DFT-r2SCAN gives an O atom (bonded to 2 In, 1 Ga and 1 Zn; to 2 In and 1 Ga without the defect; 3.34 Å from the defect) at an O vacancy (charge 0; the missing O was bonded to 3 In and 1 Zn; nearest metals In at 1.8 Å, Zn at 1.8 Å, In at 2.2 Å, In at 2.9 Å and Zn at 3.7 Å) in amorphous phase of In-Ga-Zn-O with 1:1:2 cation stoichiometry (remark: such values missed their lab check; a learned potential made the glass) a ¹⁷O quadrupolar coupling constant C_Q of 4.05 MHz and an EFG asymmetry parameter η of 0.37.
PBE0-D3(BJ)//ωB97X-D3(BJ) gives the gas-phase conversion of Ga(CH3)3 to Ga(SiH3)(CH3)2 via silylation by Si2H6 with release of SiH3CH3 (remark: not checked against measurements) a Δ‡H at 298 K (singlet PES, referenced to separated reactants) of 119.9 kJ mol⁻¹.
DFT-r2SCAN gives an In atom (bonded to 5 O at 2.01 to 2.35 Å) in a-In-Zn-O (cation ratio In:Zn = 1:1) (non-defective cell, melt-quench realization 2) (remark: such values missed their lab check, which had only other elements; a learned potential made the glass; the sign means little, as η is near 1) a C_Q (e²qQ/h) of ¹¹⁵In of 232 MHz and an EFG asymmetry parameter η of 0.92.
r2SCAN+rVV10 gives brookite TiO2 with 5 Ge for Ti in 8 formula units (one quasi-random cell, stress-free, space group P1) (remark: not checked against measurements; the brookite cell's phonons weren't tested) a ⟨Ge–X⟩ bond length of 1.892 Å, an ECN of Ge of 6, a ⟨Ti–X⟩ bond length of 1.942 Å and an ECN of Ti of 5.9.
r2SCAN+rVV10 predicts that one He atom in organosilicate glass (SiCOH) with one methyl group to three Si (modelled as Si30C10O55H30) (at one cell's bottleneck, centred 1.97 Å from the nearest atom of the undisturbed glass, closest contact He to H 2.14 Å, at the transition state) (remark: the glass is a bond-switching model; what the saddle joins is unconfirmed; the top is approximate, as no saddle converged) has an ω_harm of the guest (highest mode, fixed host) of 340 1/cm and a harmonic wavenumber ν̃ of the 2nd highest guest mode in a rigid glass matrix of 200 1/cm.
r2SCAN+rVV10//rev-vdW-DF2 predicts that the elementary step COH* → OH* + C* on the Ni termination of δ-Ni2Si(100) in the b < a < c cell setting (remark: not checked against measurements) has a ΔrE for separately adsorbed species of -0.58 eV.
CCSD(T)//ωB97X-D3(BJ) gives WOCl3 → WOCl2 + Cl (gas phase) (remark: not checked against measurements; some of this molecule's thresholds have a large triples correction; a ground state's spin is unsure) a bond cleavage energy at 0 K of 3.72 eV.
PBEsol on r2SCAN geometries predicts that a substitutional Mo impurity at the Ta site in hexagonal tantalum silicide TaSi2 (space group P6222) (remark: not checked against measurements) has a defect formation energy of dissolved Mo, chemical potentials fixed by bulk Mo and bulk Ta of 0.17 eV.
r2SCAN+rVV10 predicts that antipolar Pbca-Hf0.5Zr0.5O2 with 3.12% of the host cations replaced by manganese and 1.56% of the oxygen sites left vacant to compensate (unstressed, disorder represented by a single Zr16Hf15MnO63 quasirandom cell) has an effective coordination number (ECN) of Mn of 5.9, a mean interatomic distance from Mn to its bonded neighbors of 2.183 Å, an effective coordination number (ECN) of Hf of 6.7, a mean interatomic distance from Hf to its bonded neighbors of 2.127 Å, an effective coordination number (ECN) of Zr of 6.8 and a mean interatomic distance from Zr to its bonded neighbors of 2.148 Å.
HSE06 on r2SCAN+rVV10 geometries gives an unsupported (110) nanosheet comprising 4 cationic layers of orthorhombic Pca21-HfO2 (polar along c, both faces bare) (remark: not checked against measurements) a surface energy (mean of both faces) of 1.58 J m⁻², a ΔE vs. bulk monoclinic (P21/c) of 974.1 meV per cation, a total energy of the corresponding bulk phase relative to the bulk m-phase (P21/c) of 72.4 meV per cation and an absolute vacuum-level difference between the two surfaces of 0.00 eV.
B3LYP-D4/C-PCM predicts that the first transition state in InP hydrolysis in liquid water, modeled as In-P bond breaking in the In(OH)2(H2O)-PH2 cluster (3 further explicit waters, in pure water, hydrolysis; at this point: H transfer) has an In–P(leaving group) distance of 2.541 Å and an abs(ν_imag) of 1125 1/cm.
DFT-r2SCAN gives an O atom (bonded to 3 Ga; 3.39 Å from the defect) at an O vacancy holding one H (charge -1; as H on metal; the missing O was bonded to 4 Ga; nearest metals Ga at 1.2 Å, Ga at 1.5 Å, Ga at 3.2 Å, Ga at 3.4 Å and Ga at 3.4 Å) in amorphous-phase Ga2O3 (remark: such values missed their lab check; a learned potential made the glass; metals trap two of the electrons, and in HSE06 such forms are almost never as stable as charge +1) a ¹⁷O quadrupolar coupling constant C_Q of 4.81 MHz and an EFG asymmetry parameter η of 0.30.
CCSD(T)//ωB97X-D3(BJ) gives the gas-phase dissociative ionization e⁻ + Si2H5Cl → SiH2ClSiH2 + H⁺ + 2 e⁻ (parent molecule: chlorodisilane) (remark: not checked against measurements) a thermochemical threshold Eth(0 K) of 17.36 eV.
DFT-HSE06 gives the O–Cl complex (O_{i}–Cl_{O}) in baddeleyite (ZrO2) (most stable geometry for each charge state) (remark: the supercell may bias an open shell's anisotropy; not checked against measurements) a Fermi level above EV at which the stable charge state changes between -1 and -2, for a hydrostatic volume change of -1.5% of 5.187 eV, a Fermi level above EV at which the stable charge state changes between -1 and -2, for a hydrostatic volume change of +1.5% of 5.114 eV, a (-1/-2) charge transition level above the VBM at -2% biaxial strain in the (001) plane of 5.278 eV, a (-1/-2) charge transition level above the VBM at +2% biaxial strain in the (001) plane of 5.069 eV, a CTL (-1/-2) referenced to the valence band edge at -1% strain, uniaxial loading along [100] of 5.185 eV and a CTL (-1/-2) referenced to the valence band edge at +1% strain, uniaxial loading along [100] of 5.104 eV.
PBEsol (partly with r2SCAN force constants) + T-matrix and Boltzmann transport predicts that substitutional Zn in Si ([defect] = 1×10²⁰ cm⁻³, q = -2, ignoring scattering from mobile carriers) (remark: the same calculation in r2SCAN missed its lab check on dopants that give free carriers) has a mean phonon-defect scattering rate τ⁻¹ at 1 THz from the mass perturbation VM alone of 0.062 ns⁻¹, a mean phonon-defect scattering rate τ⁻¹ at 1.5 THz from the mass perturbation VM alone of 0.38 ns⁻¹, a mean phonon-defect scattering rate τ⁻¹ at 2 THz from the mass perturbation VM alone of 1.7 ns⁻¹, a mean phonon-defect scattering rate τ⁻¹ at 3 THz from the mass perturbation VM alone of 47 ns⁻¹, a mean phonon-defect scattering rate τ⁻¹ at 4 THz from the mass perturbation VM alone of 46 ns⁻¹ and a mean phonon-defect scattering rate τ⁻¹ at 6 THz from the mass perturbation VM alone of 28 ns⁻¹.
scalar-relativistic LDA gives an isolated pair of neutral O and Bi atoms (lowest electronic state found, relative to the separate atoms) (remark: not checked against measurements; lacks spin-orbit coupling, which matters here) an interaction potential at an internuclear distance of 0.9 Å of 129.8 eV, an interaction potential at an internuclear distance of 1 Å of 80.45 eV, an interaction potential at an internuclear distance of 1.1 Å of 48.50 eV, an interaction potential at an internuclear distance of 1.2 Å of 27.28 eV, an interaction potential at an internuclear distance of 1.3 Å of 13.76 eV and an interaction potential at an internuclear distance of 1.4 Å of 5.313 eV.
r2SCAN ΔSCF on r2SCAN+rVV10 geometries gives a Si atom (bonded to 4 O, and to Ru of the surface) of intact adsorbed Si(OEt)4 on clean RuAl(110) slab (areal coverage of 1.00 per square nanometer) (remark: its lab check passed, but had no case like this; at best metastable, as a reacted form is lower) a Si 2p3/2 BE (vs. EF, one-point calibration to experiment) of 101.27 eV.
HSE06//r2SCAN+rVV10 gives the removal of one surface atom as SiCl3(g) on initially bare Si0.5Ge0.5(100), with buckled dimers (p(2×2)), after adsorbing 4.9 HCl per nm² (1.23 nm^2 surface supercell) (remark: not checked against measurements; a rebuilt layer, which a real surface needn't reach; an upper bound; one random arrangement of the alloy) an E_rem, lowest value among the sites found, any ligands sourced from the surface of 2.57 eV.
DFT-HSE06 gives trivalent Si center back-bonded to two Si atoms and one O atom near the Si(001)/Al2O3 interface (0.6 Å into the Si from interface 2, the lower (001) face of Si against Al2O3, total charge +1, reaction: Si-H + H in a bond of the channel → bare Si + H2) (remark: one path at one site in one model; this method missed its lab check) an Ea (forward) of 1.00 eV, a reverse reaction barrier of 0.86 eV and an energy of reaction (final minus initial state) of 0.14 eV.
HSE06 on r2SCAN geometries predicts that a Ga atom (bonded to 6 O at 1.91 to 2.24 Å) in a-In-Ga-O (cation ratio In:Ga = 1:5) (non-defective cell, melt-quench realization 2) (remark: such values missed their lab check; a learned potential made the glass) has a ⁷¹Ga quadrupolar coupling constant C_Q of -12.0 MHz.
rev-vdW-DF2 on r2SCAN+rVV10 geometries gives the reaction Hf-O + NH3 → Hf-NH2 + H-O of one molecule with one Hf-O bond in amorphous HfSiO4 (at one 2.11 Å bond picked as typical, with the attacked Hf bonded to 6 O, and the leaving O to 1 Si and 2 Hf at angles of 92° and 135° to the bond) (remark: the same calculation in r2SCAN+rVV10 missed its lab check on reaction energies; a learned potential made the glass; other bonds change too; the search is unsure in glasses with a metal; the attacked bond doesn't fully break) a reaction energy ΔE referenced to the isolated molecule and the bare glass, negative if favorable of 1.37 eV.
PBE0-D3(BJ)//ωB97X-D3(BJ) predicts that the gas-phase dissociative electron attachment e⁻ + GeMe3(OSiMe3) → GeMe2(OSiMe3)⁻ + CH3 (remark: not checked against measurements) has a thermochemical threshold Eth(0 K) of 1.76 eV.
DFT-HSE06 gives a substitutional Se impurity at the N site in β-Si3N4 (N sublattice position coordinated by 3 Si atoms, mean separation 1.73 Å, total spin magnetization 1 μB (charge state 0), 0 μB (charge state -1)) (remark: one charge is never the lowest (negative U)) a ΔQ (0/-1) of 2.24 amu^½ Å and a ΔR_max between charge states 0 and -1 of 0.38 Å.
DFT-HSE06 gives Cr migration by the interstitial mechanism in wurtzite AlN (space group P63mc) (path: the lowest for long-range travel within one plane, charge +3) (remark: a rival form or path lies close; the supercell may bias an open shell's anisotropy; not checked against measurements) a ΔP_min, lowest principal value of the transition-state elastic dipole tensor less the orientational average of the ground-state one (P > 0 for expansion) of -2.8 eV, a second-largest eigenvalue of the migration dipole tensor P_sad − ⟨Pgs⟩, ground state averaged over its orientations, positive sign for dilation of 7.7 eV and a largest eigenvalue of ΔPij = Pij(saddle) − ⟨Pij(ground state)⟩ averaged over orientations (positive for lattice expansion) of 10.4 eV.